Simulation summary

the reaction Ru(C6H6)(chd)* → Ru(C6H6)* + chd* on Al-terminated RuAl(100), chd: 1,3-cyclohexadiene
functional: harmonic transition-state theory on rev-vdW-DF2
remark: this method missed its lab check on barriers; a lower path, on which other bonds change too, may exist; a much lower path may exist; no saddle, and the path may rise further
log10 of the forward rate constant in s⁻¹ at 200 °C: -20.8
log10 of the forward rate constant in s⁻¹ at 300 °C: -15.0
log10 of the forward rate constant in s⁻¹ at 400 °C: -10.9
log10 kb (s⁻¹ per site, unit coverages) at 300 °C: -38.6
log10 of the reactive sticking probability at 300 °C: -27.2

freestanding nanosheet of polar Pmn2_1-phase HfO2 with (011) faces and 4 cation layers, bare slab, face polarity assigned from the unrelaxed cut, indices in the 3.4 × 5.1 × 3.8 Å basis
functional: HSE06 on r²SCAN+rVV10 geometries
remark: not checked against measurements; the film left that phase as it relaxed, and what it became depends on the search; the k-mesh can miss a band edge
ionisation energy of the positively polarised face: 7.49 eV
IP on the negative side of the polarization: 7.49 eV
electron affinity (EA) on the face with positive polarisation charge: 2.03 eV
depth of the conduction band minimum below the vacuum level of the negative polar face: 2.03 eV
calculated VBM–CBM gap (counting any surface states): 5.46 eV